Calculated properties

lanthanum copper silicide (LaCu$_{2}$Si$_{2}$) in I4/mmm, no. 139 | PBEsol (remark: not checked against measurements) | resistivity–mean free path product for transport along a, constant-λ approximation 16.0 ×10⁻¹⁶ Ω m² | c-axis ρ₀λ figure of merit in the constant-mean-free-path approximation 13.6 ×10⁻¹⁶ Ω m² | direction-averaged ρ₀λ product (constant mean free path approximation) 15.1 ×10⁻¹⁶ Ω m²
rhenium cobalt boride (ReCoB) in Pnma, no. 62 | HSE06 (remark: not checked against measurements; the lattice has imaginary phonons at 295 K in one or more functionals; this method has a lower state, which isn't used) | resistivity–mean free path product for transport along a, constant-λ approximation 26.8 ×10⁻¹⁶ Ω m² | ρ₀λ product along b (constant mean free path approximation) 9.90 ×10⁻¹⁶ Ω m² | c-axis ρ₀λ figure of merit in the constant-mean-free-path approximation 16.5 ×10⁻¹⁶ Ω m² | direction-averaged ρ₀λ product (constant mean free path approximation) 15.1 ×10⁻¹⁶ Ω m²
tetragonal tungsten monoboride | r²SCAN (remark: not checked against measurements) | resistivity–mean free path product for transport along a, constant-λ approximation 9.25 ×10⁻¹⁶ Ω m² | c-axis ρ₀λ figure of merit in the constant-mean-free-path approximation 14.3 ×10⁻¹⁶ Ω m² | direction-averaged ρ₀λ product (constant mean free path approximation) 10.5 ×10⁻¹⁶ Ω m²
Lu$_{2}$Au$_{2}$In intermetallic in P4/mbm, no. 127 | r²SCAN (remark: not checked against measurements; the phonons aren't converged; the lattice has imaginary phonons at 295 K in one or more functionals) | resistivity–mean free path product for transport along a, constant-λ approximation 25.8 ×10⁻¹⁶ Ω m² | c-axis ρ₀λ figure of merit in the constant-mean-free-path approximation 8.89 ×10⁻¹⁶ Ω m² | direction-averaged ρ₀λ product (constant mean free path approximation) 15.8 ×10⁻¹⁶ Ω m²
CaAu$_{2}$ intermetallic in Imma, no. 74 | LAK (remark: not checked against measurements) | resistivity–mean free path product for transport along a, constant-λ approximation 13.2 ×10⁻¹⁶ Ω m² | ρ₀λ product along b (constant mean free path approximation) 23.2 ×10⁻¹⁶ Ω m² | c-axis ρ₀λ figure of merit in the constant-mean-free-path approximation 15.0 ×10⁻¹⁶ Ω m² | direction-averaged ρ₀λ product (constant mean free path approximation) 16.2 ×10⁻¹⁶ Ω m²